Simulation summary

formula	system	functional	remark	quadrupole coupling C_Q of ¹⁷O [MHz]
low-density a-InGaZnO4 model with ρ = 5.24 g·cm⁻³	O atom (bonded to 2 In and 2 Zn; 2.87 Å from the defect) at an O vacancy holding one H (charge +1; as H on metal; the missing O was bonded to 2 In and 1 Zn; nearest metals In at 2.0 Å, In at 2.1 Å, Zn at 2.2 Å, Zn at 3.1 Å and Ga at 3.2 Å)	LAK on r²SCAN geometries	such values missed their lab check; a learned potential made the glass	-1.74